DFT results

two-atom system of uncharged F and Cl in free space, lowest electronic state obtained, classical binary collision, repulsive part of the potential only, energy in the centre-of-mass frame
functional: scalar-relativistic CCSD(T)
remark: not checked against measurements
momentum-transfer cross section (at 100 eV): 2.07 Å²
momentum-transfer cross section (at 300 eV): 1.24 Å²
momentum-transfer cross section (at 1000 eV): 0.552 Å²
momentum-transfer cross section (at 3000 eV): 0.219 Å²

two-atom system of uncharged Be and S in free space, lowest electronic state obtained, classical binary collision, repulsive part of the potential only, energy in the centre-of-mass frame
functional: scalar-relativistic MP2
remark: not checked against measurements
momentum-transfer cross section (at 100 eV): 1.67 Å²
momentum-transfer cross section (at 300 eV): 0.791 Å²
momentum-transfer cross section (at 1000 eV): 0.311 Å²
momentum-transfer cross section (at 3000 eV): 0.104 Å²

an isolated pair of neutral Ne and Ta atoms, lowest electronic state found, classical scattering by the repulsive part of the potential, by centre-of-mass energy
functional: scalar-relativistic r²SCAN
remark: not checked against measurements
momentum-transfer cross section (at 100 eV): 3.27 Å²
momentum-transfer cross section (at 300 eV): 1.94 Å²
momentum-transfer cross section (at 1000 eV): 1.02 Å²
momentum-transfer cross section (at 3000 eV): 0.509 Å²

an isolated pair of neutral K and Mn atoms, lowest electronic state found, classical scattering by the repulsive part of the potential, by centre-of-mass energy
functional: scalar-relativistic LDA
remark: not checked against measurements
momentum-transfer cross section (at 100 eV): 3.10 Å²
momentum-transfer cross section (at 300 eV): 1.81 Å²
momentum-transfer cross section (at 1000 eV): 0.955 Å²
momentum-transfer cross section (at 3000 eV): 0.452 Å²

two-atom system of uncharged Al and Sn in free space, lowest electronic state obtained, classical binary collision, repulsive part of the potential only, energy in the centre-of-mass frame
functional: scalar-relativistic ωB97M-V
remark: not checked against measurements; the basis may hold a barely bound electron too tightly
momentum-transfer cross section (at 3000 eV): 0.558 Å²

an isolated pair of neutral Pd and Bi atoms, lowest electronic state found, classical scattering by the repulsive part of the potential, by centre-of-mass energy
functional: scalar-relativistic Hartree-Fock
remark: not checked against measurements
momentum-transfer cross section (at 100 eV): 5.84 Å²
momentum-transfer cross section (at 300 eV): 3.86 Å²
momentum-transfer cross section (at 1000 eV): 2.21 Å²
momentum-transfer cross section (at 3000 eV): 1.24 Å²

an isolated pair of neutral Ar and Se atoms, lowest electronic state found, classical scattering by the repulsive part of the potential, by centre-of-mass energy
functional: scalar-relativistic ωB97M-V
remark: not checked against measurements
momentum-transfer cross section (at 100 eV): 3.93 Å²
momentum-transfer cross section (at 300 eV): 2.31 Å²
momentum-transfer cross section (at 1000 eV): 1.11 Å²
momentum-transfer cross section (at 3000 eV): 0.539 Å²

two-atom system of uncharged B and Xe in free space, lowest electronic state obtained, classical binary collision, repulsive part of the potential only, energy in the centre-of-mass frame
functional: scalar-relativistic MP2
remark: not checked against measurements
momentum-transfer cross section (at 100 eV): 3.10 Å²